- IrP3O9 in P-1, at 300 K: r2SCAN heat-carrier mean free path (median) 51 nm, κ-weighted median phonon speed 2.7 km s⁻¹, κ-weighted median phonon relaxation time 16 ps
- Ag2Li3Ge3 in Pn-3m, conduction-band electrons: r²SCAN with spin–orbit coupling (remark: The undoped crystal's own electrons and holes change the coefficient by 10 μV/K or more up to 10²¹ per cm³ at 300 K, up to 10²¹ at 600 K and up to 10²¹ at 900 K, and the second set's often at heavier doping and lower temperature too. Those values hang on the overlap, and on giving electrons and holes the same relaxation time. r2SCAN can close a real gap. HSE06 gives these bands no gap) maximum PF/τ at 300 K 19 ×10¹⁰ W/(m K² s), maximum PF/τ at 600 K 38 ×10¹⁰ W/(m K² s), maximum PF/τ at 900 K 45 ×10¹⁰ W/(m K² s)